r2SCAN-D4//ωB97X-D3(BJ) predicts that the gas-phase protolysis Sc(acac)3 + HI → Sc(acac)2I + Hacac (Hacac: acetylacetone (enol), acac: acetylacetonate) (remark: the same calculation in ωB97M-V missed its lab check on transition metals' reaction enthalpies) has a ΔrH(298 K) of 30.6 kJ/mol.
r2SCAN+rVV10 gives the etch step (*NH)SiF(CH3)2 + HCl(g) → *NH2 + SiClF(CH3)2(g) (HCl breaking the last Si-N back bond) on α-cristobalite SiO₂(101) surface with 4.9 single silanols/nm² (cell area 1.63 nm²) (remark: a proton is already shared or passed in the adsorbed state) a zero-point energy term in the adsorption energy of the pre-reaction complex of 0.15 eV.
HSE06-D3(BJ)//r2SCAN+rVV10 gives a neutral Mg atom on Ga's site in clean GaAs(001)-c(4×4)β (1.28 nm² cell) (remark: r2SCAN+rVV10 missed its lab check; its electronic state is in doubt; may include the trapping of the dopant's carrier) a segregation energy from the ninth to the fifth atomic layer (negative if favorable) of -0.15 eV and a segregation energy from the ninth to the seventh atomic layer (negative if favourable) of -0.03 eV.
LDA on r2SCAN+rVV10 geometries gives a slab model of the monoclinic HfO₂ (1̄11) surface (P21/c, free-standing, 6 cation layers) (2 H₂O per face per 44 Å² cell, with 2 Gd substituting Hf and 1 O vacancy in the same cell, dopants in cation layer 2) (remark: not checked against measurements; sensitive to the arrangement of H) a doping-induced shift of the dopant-side vacuum level relative to the far-side vacuum level of -0.36 eV.
LAK on r2SCAN geometries gives an O atom (bonded to 1 In and 3 Zn; 2.66 Å from the defect) at an O vacancy (charge +2; the missing O was bonded to 2 In and 1 Zn; nearest metals In at 1.7 Å, In at 2.4 Å, Zn at 2.8 Å, Ga at 3.1 Å and Zn at 3.5 Å) in amorphous In-Ga-Zn oxide (In:Ga:Zn = 2:1:2) (remark: such values missed their lab check; a learned potential made the glass) a NQCC C_Q for ¹⁷O of -2.31 MHz.
rev-vdW-DF2 predicts that solid Gd(hmds)(C10H9)2 (C10H9 has SMILES Cc1cc2cccc[c-]2c1) (molecular crystal, space group P21/c, 4 formula units per primitive cell) has a d_avg(Gd–N) of 2.244 Å, a d_avg(Gd–C) of 2.701 Å, a shortest H···H contact between neighboring molecules of 2.04 Å, a minimum intermolecular C–H distance of 2.78 Å and a shortest C···C contact between neighboring molecules of 3.44 Å.
rev-vdW-DF2 predicts that the band of the rock of CH3 bonded to Al and Rh (the higher in wavenumber of 2 such; one mode per cell) at the reacting site after the step AlMe3 → AlMe2* + Me* on uncovered (111) face of rhodium (1.0 nm² surface cell) (remark: not checked against measurements; the product may have lower forms) has an IR intensity per cell with the field normal to the surface of 0.0 km/mol.
r2SCAN meta-GGA gives an O atom (bonded to 1 Ga and 3 Zn; to 1 Ga and 2 Zn without the defect; 2.94 Å from the defect) at an O vacancy (charge 0; the missing O was bonded to 1 Ga and 3 Zn; nearest metals Ga at 1.4 Å, Zn at 1.7 Å, Zn at 2.0 Å, Zn at 2.3 Å and Zn at 3.4 Å) in amorphous gallium zinc oxide with an atomic Ga:Zn ratio of 1:5 (remark: such values missed their lab check; a learned potential made the glass) a NQCC C_Q for ¹⁷O of 3.71 MHz and a ηQ of 0.60.
G0W0@ωB97X-D3(BJ)//ωB97X-D3(BJ) predicts that gaseous SnCl4(NCMe) (name: (acetonitrile)tetrachlorotin) (remark: not checked against measurements) has a BE of occupied level 8 (levels counted from the highest, degeneracies grouped) of 17.2 eV, a BE of occupied level 9 (levels counted from the highest, degeneracies grouped) of 17.2 eV, a BE of occupied level 10 (levels counted from the highest, degeneracies grouped) of 18.5 eV, a BE of occupied level 11 (levels counted from the highest, degeneracies grouped) of 24.2 eV, a BE of occupied level 12 (levels counted from the highest, degeneracies grouped) of 24.8 eV and a BE of occupied level 13 (levels counted from the highest, degeneracies grouped) of 25.5 eV.
r2SCAN meta-GGA predicts that vacancy-assisted diffusion of substitutional Si on Zn sites in cubic zinc(II) sulfide (path: the lowest for long-range travel, charge 0) (remark: not checked against measurements) has a migration energy Em at ΔV/V0 = -1.5% (hydrostatic) of 2.202 eV, a migration energy Em at ΔV/V0 = +1.5% (hydrostatic) of 2.308 eV, an Em at -2% biaxial (001) in-plane strain, most favourable orientation of 1.991 eV, an Em at +2% biaxial (001) in-plane strain, most favourable orientation of 2.183 eV, an Em under [110] uniaxial stress at -1% strain (most favourable orientation) of 2.178 eV and an Em under [110] uniaxial stress at +1% strain (most favourable orientation) of 2.242 eV.
DFT (PBEsol) gives diffusion of the pair of substitutional S and a vacancy on Si sites along the coincidence interface of tetragonal MoSi2(110) with N-terminated TiN(111) (surface cell ratio 4:9, misorientation 0.1°, ε1 = 0.9% and ε2 = 0.6% in TiN) (remark: the same calculation in r2SCAN missed its lab check; an idealized interface) an Em along [1̄11] of 1.82 eV, a migration barrier in the plane, perpendicular to [1̄11] of 1.82 eV, a lowest-direction migration energy relative to bulk of 0.70 eV and a migration barrier in the easiest direction minus the bulk's, plus the segregation energy of -0.52 eV.
r2SCAN meta-GGA gives the point defect In_O in iridium dioxide (space group P4₂/mnm, no. 136) (chemical-potential range limited by precipitation of the pure elements or by vacancies forming spontaneously, without other compounds as competing phases) (remark: not checked against measurements) an In impurity formation energy in the Ir-rich limit, referenced to bulk In of 4.44 eV and an In impurity formation energy in the O-rich limit, referenced to bulk In of 5.87 eV.
rev-vdW-DF2 predicts that the H₂ adsorbate on the RhAl(110) slab with mixed Al–Rh termination and a pre-existing F adlayer of 9.9 atoms/nm² (supercell area of 1.01 nm²) (remark: the layer has a lower arrangement that the search missed; the search may have missed a lower arrangement of the layer; may include a further rebuilding of the surface; a rough estimate, and no saddle) has a penetration barrier through the adlayer, relative to the gas-phase molecule of 0.10 eV.
r2SCAN+rVV10 predicts that the Mn_4 cluster on the clean wurtzite ZnO(101̄0) surface (most stable structure that is 3D or stands on the surface) has a minimum Mn–Mn distance within the cluster of 2.62 Å, a shortest distance to a surface O atom of 1.94 Å, a net Bader charge of the cluster of 1.79 e, a net Hirshfeld spin moment of the cluster of 9.0 Bohr magnetons and a cluster adhesion energy referenced to the unrelaxed gas-phase cluster in its supported shape (positive means bound) of 7.48 eV.
r2SCAN with half a core hole gives an O atom (neighbours Ga at 2.00 Å (which has 5 O), In at 2.11 Å (4 O), Zn at 2.14 Å (4 O), In at 2.26 Å (5 O); 2.76 Å from the defect) at an O vacancy (charge +2; the missing O was bonded to 2 In, 1 Ga and 1 Zn; nearest metals Ga at 2.0 Å, Zn at 2.0 Å, In at 2.2 Å, In at 2.7 Å and In at 2.8 Å) in low-density amorphous structure of InGaZnO₄ at 5.53 grams per cubic centimetre (broadening of 1 eV, energy axis shifted so the ZnO peak matches experiment) (remark: such values missed their lab check; a learned potential made the glass) a X-ray absorption onset E_onset at the O K edge (0.25 Mb criterion) of 531.26 eV, a centroid energy of the O K-edge absorption spectrum between 528 and 548 eV of 538.38 eV, an O K-edge XANES peak energy (peak 1 of 4) of 533.7 eV, an energy of the 2nd of 4 peaks in the O K-edge XANES of 536.1 eV, an O K-edge XANES peak position (peak 3 of 4) of 538.1 eV and an energy position of peak 4 of 4 in the O K-edge X-ray absorption near-edge structure of 542.4 eV.
RPBE//rev-vdW-DF2 gives the reaction Al(C₂H₅)₃Cl* + NiCl* → Al(C₂H₅)₂Cl* + Ni(C₂H₅)Cl* on the Al-terminated NiAl(100) surface (remark: this method puts whole depositions too far uphill) a reaction energy E_rxn, non-interacting separate adsorbates of -0.54 eV.